Simulation summary

RhCdTlCl₆ (P312, no. 149), biaxially strained by -1% in the (10-10) plane by DFT (PBEsol) → lowest optical phonon at the zone centre (negative if imaginary) 28.24 cm⁻¹
InScY₂N₄ (Cmmm, no. 65) by optB88-vdW → lowest optical phonon at the zone centre (negative if imaginary) 88.68 cm⁻¹
PtRhRuV (Pmmm, no. 47) by DFT (PBEsol) → lowest optical phonon at the zone centre (negative if imaginary) 52.52 cm⁻¹, electron-phonon coupling constant λ 0.300, electrons' mean free path at 300 K 9.731 nm
Eu2Cu2SiGe (P-6m2), on the lattice of Ca2Cu2SiGe by SevenNet-0 (machine-learned potential) → lowest optical phonon at the zone centre (negative if imaginary) 65.28 cm⁻¹
Al₄SiC₄ (P6₃mc, no. 186), biaxially strained by -1.5% in the (0001) plane by r2SCAN meta-GGA → lowest optical phonon at the zone centre (negative if imaginary) 84.39 cm⁻¹
AlGeP (P3m1, no. 156) by HSE06 hybrid DFT → lowest optical phonon at the zone centre (negative if imaginary) 75.82 cm⁻¹
SrIr2Zn (R-3m) by vdW-DF-cx → lowest optical phonon at the zone centre (negative if imaginary) 61.60 cm⁻¹
Cs3F2I (P-3m1) by DFT (PBEsol) → lowest optical phonon at the zone centre (negative if imaginary) 35.68 cm⁻¹, mean electronic relative permittivity 2.808, long-wavelength refractive index (mean over directions) 1.676, birefringence (extraordinary less ordinary index) 0.006
Rh₂Ti (Cmmm, no. 65) by DFT (PBEsol) → lowest optical phonon at the zone centre (negative if imaginary) 106.5 cm⁻¹
Ga₃Ag₂ (P-3m1, no. 164) by MACE-MPA-0 (machine-learned potential) → lowest optical phonon at the zone centre (negative if imaginary) 45.18 cm⁻¹
In₂TlKCl₄ (P2/m, no. 10), constrained to the RbTlIn₂Cl₄ lattice by r2SCAN meta-GGA → lowest optical phonon at the zone centre (negative if imaginary) -47.15 cm⁻¹, mean electronic relative permittivity 3.777, long-wavelength refractive index (mean over directions) 1.944
Ga₃AlN₂P₂ (P3m1, no. 156) by HSE06 hybrid DFT (remark: doubtful: differences from other cells or methods may come from unequal k-meshes, smearings or other settings) → lowest optical phonon at the zone centre (negative if imaginary) 77.10 cm⁻¹
HgGeCl₆ (R-3, no. 148) by optB88-vdW → lowest optical phonon at the zone centre (negative if imaginary) 42.80 cm⁻¹
NaRhF6 (R-3), -1.6% biaxial strain in the (0001) plane by DFT (PBEsol) → lowest optical phonon at the zone centre (negative if imaginary) 65.42 cm⁻¹
V₂BaO₆ (Pbam, no. 55) by DFT (PBEsol) → lowest optical phonon at the zone centre (negative if imaginary) 49.69 cm⁻¹
AlInS₃ (R3c, no. 161), -4.5% uniaxial deformation along [0001] by DFT (PBEsol) → lowest optical phonon at the zone centre (negative if imaginary) 86.29 cm⁻¹, mean lattice thermal conductivity at 300 K 4.294 W/(m K), lattice thermal conductivity across the c axis at 300 K 3.893 W/(m K), lattice thermal conductivity along the c axis at 300 K 5.095 W/(m K), mean lattice thermal conductivity at 300 K with a single isotope of each element 4.304 W/(m K)
InNb₆Ti (Pm-3, no. 200) by SevenNet-0 (machine-learned potential) → lowest optical phonon at the zone centre (negative if imaginary) 103.5 cm⁻¹
KGaH4 (F-43m) by DFT (PBEsol) → lowest optical phonon at the zone centre (negative if imaginary) -97.41 cm⁻¹, mean electronic relative permittivity 2.956, long-wavelength refractive index (mean over directions) 1.719, birefringence (extraordinary less ordinary index) 0.000
WPtCd (P4/nmm), -1.5% biaxial strain in the (001) plane by DFT (PBEsol) → lowest optical phonon at the zone centre (negative if imaginary) 34.67 cm⁻¹
cubic FeCaO₃, constrained to the SrFeO₃ lattice by r2SCAN meta-GGA → lowest optical phonon at the zone centre (negative if imaginary) 61.49 cm⁻¹
AlHf₂C (R-3m, no. 166), constrained to the Hf₂GaC lattice by r2SCAN meta-GGA → lowest optical phonon at the zone centre (negative if imaginary) 134.6 cm⁻¹
MoSeTe (P-3m1, no. 164) by BEEF-vdW → lowest optical phonon at the zone centre (negative if imaginary) 13.01 cm⁻¹
TaNa₃SSe₃ (R3m, no. 160) by DFT (PBEsol) → lowest optical phonon at the zone centre (negative if imaginary) 32.32 cm⁻¹, mean electronic relative permittivity 2.484, long-wavelength refractive index (mean over directions) 1.576, birefringence (extraordinary less ordinary index) -0.020
Hg₂KBSe₂S₂ (Pmn2₁, no. 31) by r2SCAN meta-GGA → lowest optical phonon at the zone centre (negative if imaginary) 12.16 cm⁻¹